Calculated properties

Compound; System; Method; Remark; Result
reaction Cu(P(CH3)3)(Cp)* → Cu(P(CH3)3)* + (Cp)* on Al-terminated θ-CuAl2(001) precovered with 3.3 (Cp) per nm²; 1.83 nm² cell; rev-vdW-DF2; "this method missed its lab check on clean surfaces' barriers; the barrier may be far too high, as the path may not begin at the reactant's lowest pose; the surface itself rearranges; the layer rearranges into a higher form than its reference, and a lower one may exist; the search may have missed a lower arrangement of the layer"; activation barrier relative to the adsorbed reactant 0.49 eV
reaction Rh(cod)(Cp)* → Rh(Cp)* + cod* on Rh(111) precovered with 5.1 H per nm²; 1.57 nm² cell, cod: 1,5-cyclooctadiene; r2SCAN+rVV10//rev-vdW-DF2; "the same calculation in rev-vdW-DF2 missed its lab check on clean surfaces' barriers; DFT didn't follow the whole path; the slab's lower magnetic state isn't used"; activation barrier relative to the adsorbed reactant 1.72 eV
surface reaction N2H4(ads) → NH2NH(ads) + H(ads) on Ir(111) precovered with 1.2 ethylcyclopentadienyl groups per nm²; 1.61 nm² cell; RPBE//rev-vdW-DF2; -; "activation barrier relative to the adsorbed reactant 0.93 eV; reverse activation barrier from the separately adsorbed products 0.75 eV"
the reaction Al(CH3CH(CH2)CH3)2(MeCp)* → Al(CH3CH(CH2)CH3)2* + (MeCp)* on Al-terminated D023-ZrAl3(110); -; r2SCAN+rVV10//rev-vdW-DF2; the same calculation in rev-vdW-DF2 missed its lab check; "activation barrier relative to the adsorbed reactant 0.29 eV; transition-state energy referenced to the vapor-phase reactant -1.06 eV"